TS3 for Si–Ge bond cleavage in SiF₃-Ge(GeH₃)₃ (SiGe cluster model) by aqueous HF₂⁻, 3 further explicit waters, etchant at 1 mol/L, associative path; at this point: Si-Ge breaks | B3LYP-D4/C-PCM (remark: the vibrations don't confirm a saddle) | length of the Si–Ge bond to the leaving group: 3.621 angstrom | magnitude of the unstable-mode frequency: 24 cm^-1
second reaction intermediate of Si-Ge bond breaking in the wet etching of SiGe by aqueous NH₂O⁻ (cluster model Si(GeH₃)₂(OH)-GeH₃), 3 further explicit waters, etchant at 1 mol/L, associative path; at this point: with the bond broken and a new group on the center | B3LYP-D4/C-PCM | length of the Si–Ge bond to the leaving group: 4.135 angstrom
the second transition state in the aqueous oxidation of the Si-Ge bond of Si(OH)F2-GeH3 (a cluster model of SiGe) by H2O2, 3 further explicit waters, etchant at 1 mol/L, multistep oxidation; at this point: Ge-O forms, Si-Ge breaks, O-O breaks and H transfer | B3LYP-D4/C-PCM | length of the Si–Ge bond to the leaving group: 2.516 angstrom | magnitude of the unstable-mode frequency: 311 cm^-1
SiH₂(OH)-GeH₃ SiGe cluster at the second transition state of aqueous H₂SO₅ oxidation of its Si-Ge bond, 3 further explicit waters, etchant at 1 mol/L, its parts already together, multistep oxidation; at this point: Si-O forms, Ge-O forms, Si-Ge breaks, O-O breaks and H transfer | B3LYP-D4/C-PCM | length of the Si–Ge bond to the leaving group: 2.490 angstrom | magnitude of the unstable-mode frequency: 486 cm^-1 | Si-O distance (forming bond): 2.870 angstrom | forming bond–leaving group bond angle: 104 deg
first transition state of Si-Ge bond breaking in the wet etching of SiGe by aqueous NH₂O⁻ (cluster model SiH₃-GeH₃), 3 further explicit waters, etchant at 1 mol/L, associative path; at this point: Si-O forms | B3LYP-D4/C-PCM | length of the Si–Ge bond to the leaving group: 2.391 angstrom | magnitude of the unstable-mode frequency: 30 cm^-1 | Si-O distance (forming bond): 3.332 angstrom | forming bond–leaving group bond angle: 77 deg
the intermediate in the aqueous oxidation of the Si-Ge bond of Si(GeH3)(OH)2-GeH3 (a cluster model of SiGe) by HO2⁻, 6 further explicit waters, etchant at 1 mol/L, multistep oxidation; at this point: adduct | B3LYP-D4/C-PCM | length of the Si–Ge bond to the leaving group: 2.438 angstrom
first transition state in the wet etching of SiGe by F⁻(aq), modeled as Si-Ge bond breaking in the Si(OH)₃-Ge(GeH₃)₃ cluster, 3 further explicit waters, etchant at 1 mol/L, associative path; at this point: Si-F forms | B3LYP-D4/C-PCM | length of the Si–Ge bond to the leaving group: 2.386 angstrom | magnitude of the unstable-mode frequency: 153 cm^-1 | Si-F distance (forming bond): 2.248 angstrom | forming bond–leaving group bond angle: 82 deg
second intermediate on the aqueous F⁻ pathway for breaking the Si-Ge bond of the SiF₃-Ge(SiH₃)₃ cluster representing SiGe, 3 further explicit waters, etchant at 1 mol/L, associative path; at this point: adduct | B3LYP-D4/C-PCM | length of the Si–Ge bond to the leaving group: 2.484 angstrom | new Si–O bond length: 1.956 angstrom | angle subtended at the central atom by the added group and the leaving group: 91 deg